Simulation summary

r²SCAN+rVV10//rev-vdW-DF2 gives COOH* → CO2* + H* on Mo(110) (remark: the same calculation in rev-vdW-DF2 missed its lab check) a forward activation barrier from the adsorbed reactant of 0.79 eV.

r2SCAN gives an O atom (bonded to 2 In and 1 Ga; 3.94 Å from the defect) at an O vacancy (charge 0; the missing O was bonded to 1 In and 2 Ga; nearest metals Ga at 2.0 Å, In at 2.0 Å, Ga at 2.7 Å, Ga at 3.2 Å and In at 3.5 Å) in a-InGaO (In:Ga = 3:1) (remark: not checked against measurements; a learned potential made the glass; with the core hole its sign may differ) an initial-state contribution to the O 1s binding energy shift from the average over O atoms in the defect-free film of -0.81 eV and a ΔEB(O 1s, initial state) with respect to the same site in the defect-free cell of 0.08 eV.

PBEsol ΔSCF on r²SCAN+rVV10 geometries predicts that a Si atom (in C3H9Si; bonded to 3 C, and to O of the surface) of the adsorbed product of the step SiMe3(NMe2) → SiMe3* + NMe2* on bare wurtzite ZnO(10-10) surface (θ = 0.75 nm⁻²) (remark: not checked against measurements; the product may have lower forms) has a Si 2p3/2 core-level shift relative to Si bonded to N and 3 C in gas-phase SiMe3(NMe2) of 0.37 eV.

dielectric-dependent range-separated hybrid r²SCAN predicts that O on an outer site of S in free-standing monolayer TiS3 has a ground-state charge for electron chemical potential at midgap of 0.00 e and a single stable charge state of 0.00 e.